Calculated properties

formula  space group  case  functional  remark  result
beta-Ga2O3  C2/m  Ag on Ga's site, charge -1, spin 1/2, on the Ga site with 6 O at a mean 2.00 Å, about C1 symmetry, nucleus: Ag with 6 O at 2.08 to 2.41 Å, part of the defect and with the most spin  DD-PBE0 on HSE06 geometries  transition-metal guests' couplings missed their lab check; the orbital term is left out, and may be large  Fermi contact term a for ¹⁰⁷Ag 113 MHz; (A_∥ − A_iso)/2 for ¹⁰⁷Ag 36.8 MHz
inverse spinel Zn₂SnO₄  P4₁22, No. 91  Be substitutional on Zn (Be_Zn), on the 4a site with 6 O neighbours at a mean 2.13 Å  DD-RSH-CAM  -  nearest-neighbour Be–O distance, charge state +2 1.61 Å; displacement of Be from the lattice site in charge state +2 0.63 Å; nearest-neighbour Be–O distance, charge state +1 1.56 Å; displacement of Be from the lattice site in charge state +1 0.86 Å; nearest-neighbour Be–O distance, charge state 0 1.56 Å; displacement of Be from the lattice site in charge state 0 0.78 Å
interstitial Si near the interface of Si4O5N2 on Si(001)  -  1.6 Å into the Si from interface 1, bonded to 5 Si at charge +2, bonded to 4 Si at charge -1  HSE06 hybrid DFT  one site in one model; the defect moves or rebonds away from this site  net spin polarization N↑ − N↓ in charge state +1 1 μB; closest-neighbor bond length of the Si atom, to another Si, charge state +1 2.382 Å; intrinsic atomic orbital (IAO) partial charge of Si in charge state +1 0.05 e; max. Hirshfeld spin per atom (Si, q = +1) 0.38 μB
PtSSe/ZrS₂ van der Waals bilayer sliding from AbC AbC to AbC BcA stacking, upper PtSSe layer with Se facing ZrS₂, S facing vacuum and Pt in between  -  sites lettered from the bottom, anions in capitals, strained to a common lattice  rev-vdW-DF2  not checked against measurements  a-axis lattice constant 3.643 Å; change in the electrostatic potential rise from the vacuum below to the vacuum above 31.3 mV; switchable 2D polarization (half the absolute change in out-of-plane dipole moment per unit area) 0.138 pC/m
Ta(110) with 3.3×10¹⁴ Cl/cm² on its terrace  -  etch step *TaOCl + *Cl → TaOCl2(g) (the Ta is an adatom, and takes Cl from the terrace), 1.23 nm² cell  rev-vdW-DF2//r2SCAN+rVV10  not checked against measurements; a higher saddle may lie on the way  barrier height 0.82 eV; reverse barrier from the adsorbed products 0.15 eV
amorphous In₂O₃  -  O atom (bonded to 3 In; 3.00 Å from the defect) at interstitial H (charge +1; as a hydroxyl; nearest metals In at 2.4 Å, In at 2.4 Å, In at 2.5 Å, In at 2.7 Å and In at 3.5 Å)  LAK on r2SCAN geometries  such values missed their lab check; a learned potential made the glass; the structure isn't a minimum in HSE06  C_Q (e²qQ/h) of ¹⁷O 3.66 MHz
product complex of the gas-phase silylation TaCp(CO)4 + SiH4 → Ta(SiH3)(CO)4 + CpH  -  singlet  PW6B95-D3(BJ)//ωB97X-D3(BJ)  not checked against measurements  enthalpy relative to the separated reactants at 298 K 101.1 kJ mol⁻¹
clean (111) surface of iridium  -  band of the symmetric C-H stretch of CH3 bonded to Ir (one mode per cell) at the reacting site after the step SiMe3* → SiMe2* + Me* (earlier: SiMe3(NMe2) dissociates at its bond to NMe2), 1.0 nm² cell  rev-vdW-DF2  not checked against measurements; the product may have lower forms  per-cell infrared absorption intensity for light polarized normal to the surface 3.9 km/mol
monoclinic HfO₂  P2₁/c, No. 14  Sc–vacancy defect pair (Sc_Hf–Vac_O), charge +2, spin 1/2, on the O site with 3 Hf at a mean 2.08 Å, about C1 symmetry, nucleus: Hf with 6 O at 2.02 to 2.22 Å, 3.61 Å from the atom with the most spin  HSE06 hybrid DFT  the isotropic part lacks core polarization  smallest-magnitude principal value of the ¹⁷⁷Hf hyperfine tensor -2.50 MHz; intermediate-magnitude principal value of the ¹⁷⁷Hf hyperfine tensor -3.13 MHz; largest-magnitude principal value of the ¹⁷⁷Hf hyperfine tensor -3.19 MHz
2H-WSe₂  P6₃/mmc, No. 194  N–vacancy defect pair (N_Se–Vac_Se), 2H polytype, at the measured lattice, charge -1, C1 symmetry, local vibrational mode: the 4th highest of 4, mostly of atoms other than the defect's N, in a phonon gap  r2SCAN meta-GGA  the ground state's spin is unsure  fractional contribution to the mode kinetic energy from a W neighbour 1.99 Å away from the N of the defect 0.20; fractional contribution to the mode kinetic energy from a W neighbour 2.01 Å away from the N of the defect 0.19; fractional contribution to the mode kinetic energy from a W neighbour 2.04 Å away from the N of the defect 0.17
anatase TiO₂ co-doped with 1 Pb and 2 Ta on Ti sites per 16 formula units  -  lowest arrangement found, stress-free, space group P1, the ideal anatase cell's axes a ≤ b  DFT-LDA  not checked against measurements; includes local shifts around the defects  mean polar displacement Δ_Ti along a 0.016 Å; b component of the average Ti polar displacement 0.003 Å; mean polar off-centring of titanium along the c axis 0.002 Å
Ge at the coincidence-site interface formed by Mo(110) and 3C-SiC(111) with Si termination  -  one solute atom per 0.84 nm², matched at 6:5 surface cells, rotated by 19.5°, SiC strained by 2.3% and 0.2%  GGA-PBEsol  not checked against measurements; an idealized interface, with no sites tried inside the SiC  impurity segregation energy from substitutional solution in bulk molybdenum, energetically most favourable site (negative if bound) -0.42 eV
zinc blende Si₀.₅Ge₀.₅  -  Co substitutional on Si (Co_Si), an ordered alloy, charge 0, spin 1/2, about C3v symmetry, nucleus: Si with 4 Ge at 2.39 to 2.40 Å, 7.84 Å from the atom with the most spin, mean of 3 alike  HSE06 hybrid DFT  may be spin-contaminated  atomic spin population (Voronoi partitioning) 0.002 electrons; net p-electron spin within the atom's projector augmented-wave sphere 0.001 electrons
single gas-phase pair of neutral Fe and W atoms  -  lowest electronic state found, head-on collision, by centre-of-mass energy  scalar-relativistic CCSD(T)  not checked against measurements; lacks spin-orbit coupling, which matters here; a point of its curve is missing  closest-approach distance at 1 eV 1.644 Å
4L-MoSe₂ in the AbA/BaB/AbA/BaB stacking configuration  -  sites lettered from the bottom, anions in capitals  rev-vdW-DF2  not checked against measurements; sensitive to the choice of valence shells  interlayer binding energy per unit area per interface 22.99 meV Å⁻²
amorphous In-Zn-O with In:Zn = 1:1  -  13 O atoms (those within 4 Å of the defect) at an O vacancy holding one H (charge -1; as H on metal; the missing O was bonded to 3 In; nearest metals In at 2.1 Å, In at 2.2 Å, In at 2.3 Å, Zn at 3.1 Å and Zn at 3.2 Å)  r2SCAN meta-GGA  not checked against measurements; a learned potential made the glass; it may ionize in a larger cell; metals trap two of the electrons, and in HSE06 such forms are almost never as stable as charge +1; without the cell's charged background, about 0.2 eV higher per unit of positive charge  initial-state ⟨E_B(defect) − E_B(no defect)⟩ for the O 1s level of the same atoms -0.11 eV
Si–N bond hydrolysis of the Si₃N₄ cluster model Si(NH₂)₃–N(SiH₃)₂ in water, assisted by CH₃COOH  -  3 further explicit waters, etchant at 1 mol/L, associative path  ωB97M-V/SMD//B3LYP-D4  this method missed its lab check  complexation free energy at 25 °C (reactant complex minus separated reactants) 3.2 kJ mol⁻¹; ΔG(INT1, adduct) at 25 °C relative to separated reactants 4.7 kJ mol⁻¹; relative free energy at 25 °C of the adduct formed as the second intermediate, with the sum of the isolated reactants set to zero 0.3 kJ mol⁻¹; free energy of the H-transfer transition state TS3 relative to the isolated reactants at 25 °C 13.1 kJ mol⁻¹; Gibbs energy of the third reaction intermediate (adduct) minus the summed Gibbs energies of the individual reactants at 25 °C 5.5 kJ mol⁻¹; G_rel of the 4th TS (Si–N bond-breaking step, 25 °C, separated reactants as reference) 6.1 kJ mol⁻¹
Y-O bond scission of Y(OH)₂(H₂O)-OSi(OH)₃ by water in aqueous solution, as a cluster model of Y silicate  -  3 further explicit waters, in pure water, hydrolysis  ωB97M-V/SMD//B3LYP-D4  this method missed its lab check; the change with temperature is unreliable; the metal has fewer neighbors than in many solids, so may react far more easily than its film; the metal may hold too few waters; ωB97M-V's barriers on metals are below measured ones; forms with a further bridge, which can be much lower, were left out  ΔG‡ at 80 °C (maximum rise in G from the reactants or any prior minimum) 31.4 kJ mol⁻¹; log10 of the reaction rate per bond in 1/s from the Eyring equation for pure water at 80 °C 8.2; ΔG‡ at 160 °C (maximum rise in G from the reactants or any prior minimum) 32.3 kJ mol⁻¹; log10 of the reaction rate per bond in 1/s from the Eyring equation for pure water at 160 °C 9.1
V_C near the Al₂O₃/4H-SiC(0001) interface  -  1.4 Å into the 4H-SiC from interface 1, the Si face, (0001), of 4H-SiC against Al2O3, at a site bonded to 4 Si  HSE06 hybrid DFT  one site in one model; the defect moves or rebonds away from this site  net spin polarization N↑ − N↓ in charge state +2 0.00 μB; R_min(Si-Si) across the vacancy (charge +2) 3.12 Å
otherwise H-terminated diamond(111)  -  reaction BH2* → BH* + H* (decomposition of an adsorbed fragment; the group's H moves to a surface C atom that is two bonds from its site) at two neighbouring top atoms (C-BH2 and bare C), 0.88 nm² cell  rev-vdW-DF2//r2SCAN+rVV10  not checked against measurements  ΔE 0.11 eV
exchange reaction Al(CH₃)₂Cl(g) + SiH₂I₂(g) → Al(CH₃)₂I(g) + SiH₂ClI(g)  -  -  ωB97M-V//ωB97X-D3(BJ)  not checked against measurements  singlet TS enthalpy relative to isolated reactants (T = 298 K) 42.6 kJ mol⁻¹
bare TiN(100)  -  ordered monolayer of the alcohol C8H18O (R-OH → RO* + ½ H2, R = octyl), 4.48 molecules per nm², 2 per cell  optB88-vdW on rev-vdW-DF2 geometries  not checked against measurements; noisy by about 0.05 eV  bare-surface work function Φ_0 3.18 eV
monoclinic ZrO₂  P2₁/c, No. 14  N interstitial defect (Nᵢ), net spin 1 μB at charge -2 and 0 μB at charge -3  HSE06 + one-dimensional multiphonon theory  one charge is never the lowest (negative U); the carrier changes its orbital on the way; other routes probably dominate; such values missed their lab check badly, and real capture can be far faster  direct multiphonon electron capture cross-section at 300 K, charge state -2 3.1e-22 cm²; direct multiphonon electron capture cross-section at 150 K, charge state -2 9e-24 cm²; direct multiphonon electron capture cross-section at 450 K, charge state -2 2.1e-21 cm²; electron capture coefficient C_n at 300 K by direct multiphonon capture, initial charge state -2 2.1e-15 cm³/s; apparent activation energy for thermally activated electron capture, from σ_n(T) near 300 K, capture at charge -2 0.13 eV
the reaction Ru(chd)(CO)3* → Ru(CO)3* + chd* on Ru(10-15)  -  chd: 1,3-cyclohexadiene  r2SCAN+rVV10//rev-vdW-DF2  the same calculation in rev-vdW-DF2 missed its lab check; the barrier may be far too high, as the path may not begin at the reactant's lowest pose; it probably has a faster way to split; DFT didn't follow the whole path  forward activation barrier from the adsorbed reactant 1.11 eV
product complex of the gas-phase ligand exchange Cu(acac)2 + Al(C2H5)3 → Cu(C2H5)(acac) + Al(C2H5)2(acac)  -  doublet; acac: acetylacetonate  PBE0-D3(BJ)//ωB97X-D3(BJ)  not checked against measurements  enthalpy relative to the separated reactants at 298 K -145.2 kJ mol⁻¹
β-Si3N4(0001) with 6.0 NH2 and 6.0 NH per nm²  -  band of the bend of NH bonded to two Si (the lower in wavenumber of 2 such; 3 modes per cell) at the reacting site before the step N-H* + HfI4 → N-HfI3* + HI, 1.5 nm² cell  r2SCAN+rVV10  such values missed their lab check in r2SCAN+rVV10  lowest harmonic frequency in the band 775 cm⁻¹; max. harmonic freq. in the band 786 cm⁻¹
argutite (GeO₂)  -  Hg substitutional on Ge (Hg_Ge), charge -2  r2SCAN meta-GGA  such values missed their lab check  initial-state E_B(defective) − E_B(pristine) for O 1s, averaged over 2 atoms 2.1 Å from the defect center -1.37 eV; initial-state E_B(defective) − E_B(pristine) for O 1s, averaged over 4 atoms 2.2 Å from the defect center -1.81 eV; initial-state E_B(defective) − E_B(pristine) for Ge 2p, averaged over 2 atoms 2.9 Å from the defect center -0.98 eV; initial-state E_B(defective) − E_B(pristine) for O 1s, averaged over 4 atoms 3.3 Å from the defect center -0.47 eV; initial-state E_B(defective) − E_B(pristine) for Ge 2p, averaged over 2 atoms 3.4 Å from the defect center -0.67 eV; initial-state Ge 2p core-level binding energy shift relative to the pristine crystal for an atom 3.5 Å from the defect center -0.67 eV
wurtzite AlN(0001) film sandwiched between two Pt(111) electrodes under short-circuit boundary conditions  -  8 cation planes thick, fcc Pt strained to fit the film, single domain, with 1/3 O added for each outermost cation at its top interface, at the bottom electrode  RPBE on r2SCAN+rVV10 geometries  the same calculation in r2SCAN+rVV10 missed its lab check; an electrode reconstructed; an interface reacted; includes any change in the interface's bonding  change in electron Schottky barrier height on polarization reversal (P away from minus toward the electrode) -0.01 eV
antiparallel CdI₂-type PbBr₂ bilayer, sliding path from AbC AcB stacking to AbC BaC stacking  -  sites lettered from the bottom, anions in capitals  DFT-LDA  not checked against measurements  Frenkel-Kontorova shear soliton energy 0.376 eV/nm; E_DW (tensile wall, FK model) 0.623 eV/nm; tensile DW width (FK model) 3.30 nm
zinc-blende GaAs  F-43m  Nb on Ga's site, net spin 1 μB at charge +1 and 2 μB at charge 0  DD-r2SCAN  such values missed their lab check  emission FWHM at 0 K for electron capture in charge state +1 0.11 eV; PL FWHM (0 K, hole capture, initial charge 0) 0.11 eV
O vacancy with 2 added F atoms near the amorphous HfO₂/amorphous InGaZn₄O₇ interface  -  1.8 Å into the amorphous HfO2 from interface 1  r2SCAN meta-GGA  one site in one model; the defect moves or rebonds away from this site; a lower structure may be missing; not checked against measurements  F binding energy, positive when bound, referenced to 2 separate F_i 4.1 Å into a-HfO₂, E_F at the VBM of a-InGaZn₄O₇ 0.10 eV
Nb₃Al  Pm-3n, No. 223  freestanding 0.64-nm-thick (110)-oriented thin film, 7 atomic layers, both faces Nb-terminated and cut 0.92 Å above the next Al layer  PBEsol on rescaled r2SCAN geometries  this method missed its lab check on elements' work functions  Φ 3.61 eV